Q: What does HSE06+D3(BJ) give for CdHg2SeTe2 (space group P3m1)?
A: The calculated HOMO-LUMO gap is 0.066 eV.